Simulation summary

* Co2VSi (Fm-3m): r²SCAN shear modulus 110 GPa, Young's modulus 287 GPa
* orthorhombic Cr1 N2 W1 (Cmcm): r²SCAN shear modulus 123.9 GPa, Young's modulus 323 GPa
* tetragonal Ag1 Hg3 Pt4 (I4/mmm): r²SCAN shear modulus 37 GPa, Young's modulus 104 GPa
* Zr2Co2BeSi (Pmc21): r²SCAN shear modulus 84.2 GPa, Young's modulus 214 GPa
* hexagonal dinickel silicide (P-62m): PBE shear modulus 68.5 GPa, Young's modulus 184 GPa; vs observed: Ni2Si (Pnma): Young's modulus = 160.88 GPa
* hexagonal Cu1 Ge3 Li2 Y3 (P-6m2): r²SCAN shear modulus 46.8 GPa, Young's modulus 116 GPa
* tetragonal Ag2 Ba1 Te2 (I4/mmm), spin-unpolarized: r²SCAN+rVV10 shear modulus 17 GPa, Young's modulus 45 GPa
* orthorhombic Ir1 Si1 Ta1 (Pnma): r²SCAN shear modulus 139 GPa, Young's modulus 358 GPa
* monoclinic potassium hexatitanate (C2/m): r²SCAN+rVV10 shear modulus 36 GPa, Young's modulus 91 GPa
* orthorhombic F9 Hg3 Rb2 (Cmmm): r²SCAN shear modulus 18 GPa, Young's modulus 49.3 GPa
* monoclinic Ir1 Os3 W1 (P2₁/m): r²SCAN shear modulus 244 GPa, Young's modulus 607 GPa
* tetragonal Na4 Se4 Si1 (P-42₁c): r²SCAN shear modulus 9 GPa, Young's modulus 24 GPa
* tetragonal terbium tetraboride (P4/mbm), spin-unpolarized: PBE shear modulus 145 GPa, Young's modulus 343 GPa
* rhombohedral Rb1 S2 Sc1 (R-3m): r²SCAN+rVV10 shear modulus 34 GPa, Young's modulus 85 GPa
* orthorhombic Co2 Re1 Si2 W1 (Cmc2₁): r²SCAN shear modulus 181.3 GPa, Young's modulus 456 GPa
* cubic Au1 Bi1 Gd1 (F-43m): r²SCAN shear modulus 8 GPa, Young's modulus 22 GPa